Computed values

amorphous InGaZnO₄ quenched at 270 K/ps, Ga atom (with a share of the trapped electrons; neighbours O at 1.87, 1.89 and 1.96 Å; nearest metal In at 2.71 Å; 1.67 Å from the defect) at an O vacancy (charge 0; the missing O was bonded to 1 In and 2 Ga; nearest metals Ga at 1.7 Å, In at 2.0 Å, Ga at 2.1 Å, Ga at 3.0 Å and Zn at 3.3 Å); r2SCAN ΔSCF (remark: not checked against measurements; a learned potential made the glass); Ga 2p core-level shift (CLS) from the mean Ga binding energy in the pristine film -0.78 eV